First-principles data

[r2SCAN molecular dynamics] surface obtained by adding 4.8 Br atoms per nm² to bare Al(111), recoil ejection of AlBr2 from the surface, kick along the outward normal to the group AlBr2 as a whole, which has 1 Al-Al and 1 Al-Br bonds to the surface and whose Al lies 0.98 Å below the highest atom, 0.83 nm² cell at 0 K, one trajectory after a recoil of 4.764 eV, the departing fragment being the kicked atoms with any ligands that hung on them, less any that have broken away: kinetic energy of the departing fragment along the surface normal at t = 23.44 fs = 4.37 eV, kinetic energy of the departing fragment along the surface normal at t = 50.71 fs = 3.63 eV, kinetic energy of the departing fragment along the surface normal at t = 77.98 fs = 2.86 eV, kinetic energy of the departing fragment along the surface normal at t = 105.25 fs = 2.12 eV, kinetic energy of the departing fragment along the surface normal at t = 144.21 fs = 1.29 eV, kinetic energy of the departing fragment along the surface normal at t = 194.86 fs = 0.81 eV